| formula | symmetry | theory | bulk modulus B0 [GPa] |
|---|---|---|---|
| CuIn3P2S2 | P-4m2 | HSE12s | 68 |